Computed values

Compound; Symmetry; Theory; Result
CaUV2O9; Pmn21; r²SCAN; "per-atom electron population of the occupied U(6d) states 1.6; mean energy of the filled uranium 6d states measured from the valence band edge -3.07 eV; per-atom electron population of the occupied U(5f) states 2.6; mean energy of the filled uranium 5f states measured from the valence band edge -1.71 eV; per-atom electron population of the occupied V(3d) states 2.9; mean energy of the filled vanadium 3d states measured from the valence band edge -3.00 eV"
Rb3Ce2MgSe6; C2/m; r2SCAN+rVV10; "per-atom electron population of the occupied Rb(4p) states 6.0; centroid of the occupied Rb 4p PDOS (EF = 0) -11.14 eV; per-atom electron population of the occupied Ce(5d) states 2.0; per-atom electron population of the occupied Ce(4f) states 1.1; centroid of the occupied Ce 4f PDOS (EF = 0) -0.70 eV; per-atom electron population of the occupied Se(4p) states 4.9"
BaSrGa2Ge2; P63/mmc; r²SCAN; "per-atom electron population of the occupied Ge(4s) states 1.4; centroid of the occupied Ge 4s PDOS (EF = 0) -8.85 eV; per-atom electron population of the occupied Ge(4p) states 3.3; centroid of the occupied Ge 4p PDOS (EF = 0) -2.76 eV"
Rb2AgAsS4; P-1; r2SCAN+rVV10; "per-atom electron population of the occupied Rb(4p) states 6.0; mean energy of the filled rubidium 4p states measured from the valence band edge -10.32 eV; per-atom electron population of the occupied Ag(4d) states 9.8; mean energy of the filled silver 4d states measured from the valence band edge -2.83 eV; per-atom electron population of the occupied As(4s) states 1.4; mean energy of the filled arsenic 4s states measured from the valence band edge -12.88 eV"